2H-AlN, Ge incorporated on the Al sublattice next to B incorporated on the Al sublattice, charge 0, spin 1/2, about C1 symmetry, nucleus: Ge with 4 N at 1.95 to 2.08 Å, part of the defect and with the most spin by DFT-HSE06 (remark: this charge is never the stable one) -> ⁷³Ge NQCC (eQV_zz/h) 26.9 MHz, asymmetry of the EFG tensor 0.10, Voronoi spin population of the atom 0.292 electrons, l = 0 projected spin population in the atom's PAW sphere 0.152 electrons, p-orbital spin population in the atom's PAW sphere 0.049 electrons, d contribution to the site's PAW-sphere spin magnetisation 0.011 electrons